Simulation summary

Compound; Symmetry; System; Theory; Remark; Result
nickel tantalum fluoride (NiTaF6); C2/m; same cell size and shape as PdTaF6; r2SCAN+rVV10; -; largest on-site spin moment 1.047 μB
calcium manganese fluoride (CaMnF6); R-3; -; revPBE0; doubtful: it relaxed to a cell whose proportions differ from the given one's by over 8%; largest on-site spin moment 2.879 μB
Ag2MnSiSe4; I-4; same cell size and shape as Na2MnSiSe4; HSE06; -; largest on-site spin moment 4.509 μB
scandium silver copper fluoride (ScAgCu2F8); I-4; (001) plane strained biaxially by +2.4%; r2SCAN+D3(BJ)-ATM; -; "largest on-site spin moment 0.767 μB; energy difference ΔE with respect to the unstrained lattice 6.928 meV per atom; mean in-plane normal stress in the tension-positive convention 3.839 GPa"
ErNiAs; F-43m; -; PBEsol+U; -; largest on-site spin moment 2.985 μB
ruthenium silver fluoride (RuAgF6); R-3; -; PBEsol; -; largest on-site spin moment 1.973 μB
Rb3CrO4; I-42m; on the lattice of K3CrO4; PBEsol; -; largest on-site spin moment 0.849 μB
C14H24CoN2O15As4; C2/c; on the lattice of C14H24CoN2O15P4; rVV10; -; largest on-site spin moment 2.533 μB